Calculated properties

orthorhombic bismuth metasilicate (space group No. 36), (310) facet
functional: band alignment (HSE06, as a correction to r2SCAN)
remark: about 0.6 eV less on a face of like energy
lower of the electron and hole barriers from InP (HSE06, most stable facet): 0.95 eV